{"formula": "monoclinic ScInN2 (scandium indium nitride)", "sg": "Cm, no. 8", "case": "-1.5% strain applied along the [010] axis", "xc": "r2SCAN", "computed band gap [eV]": 1.81}
{"formula": "orthorhombic Br5 Ge1 I1 Rb2 Sn1", "sg": "Pmmm, no. 47", "xc": "PBEsol", "computed band gap [eV]": 0.00}
{"formula": "hexagonal ZnSe", "case": "+0.8% strain applied along the [0001] axis", "xc": "PBE", "computed band gap [eV]": 1.14, "experimental value": "unstrained ZnSe (wurtzite, P63mc): band gap = 2.8 eV (0 K, direct)"}
{"formula": "trigonal Ga4 S1 Se1 Te2", "sg": "P3m1, no. 156", "xc": "r2SCAN+D3(BJ)-ATM+SOC", "computed band gap [eV]": 0.36}
{"formula": "Zn3S2Se", "sg": "Cm", "xc": "HSE06@PBE", "computed band gap [eV]": 2.79}
{"formula": "PbZnSSe", "sg": "P4/mmm", "case": "at 6 GPa", "xc": "r2SCAN", "computed band gap [eV]": 0.00}
{"formula": "monoclinic O6 Si1 Ti2", "sg": "C2, no. 5", "xc": "r2SCAN", "computed band gap [eV]": 4.21}
{"formula": "CaSe", "sg": "Fm-3m", "case": "on the lattice of CaS", "xc": "GW (G0W0@PBE)", "computed band gap [eV]": 3.41, "experimental value": "unstrained CaSe (NaCl type, Fm-3m): band gap = 3.85 eV (single crystal, 2 K, indirect, X conduction band to Gamma valence band)"}
{"formula": "rhombohedral TiNiSi4 (titanium nickel silicide)", "sg": "R-3m, no. 166", "xc": "PBE", "computed band gap [eV]": 0.00}
{"formula": "Cs2AgSbCl6 double perovskite", "sg": "Fm-3m", "case": "-1% biaxial strain in the (110) plane", "xc": "HSE06@PBE", "computed band gap [eV]": 2.08}
{"formula": "monoclinic Fe2CoNiB4 (iron cobalt nickel boride)", "sg": "Pm, no. 6", "case": "(010) biaxial strain, ε_∥ = +3%, ε_⊥ = 0", "xc": "PBEsol", "computed band gap [eV]": 0.00}
{"formula": "trigonal GaAlSb2 (gallium aluminum antimonide)", "sg": "P3m1, no. 156", "xc": "PBEsol", "computed band gap [eV]": 0.15}